Crystal & Symmetry & Case & Method & Bond distance r_Si–C (bond with the largest elongation, ε_tensile = 0%) [Å] & Bond distance r_Si–C (bond with the largest elongation, ε_tensile = 1%) [Å] & Bond distance r_Si–C (bond with the largest elongation, ε_tensile = 2.5%) [Å] & Bond distance r_Si–C (bond with the largest elongation, ε_tensile = 5%) [Å] & Bond distance r_Si–C (bond with the largest elongation, ε_tensile = 7.5%) [Å] & Bond distance r_Si–C (bond with the largest elongation, ε_tensile = 10%) [Å] \\
\hline
hexagonal silicon carbide & P63mc & 4H polytype, [2-1-10] uniaxial tension, all other stress components zero & DFT (r2SCAN) & 1.885 & 1.893 & 1.906 & 1.930 & 1.955 & 1.980 \\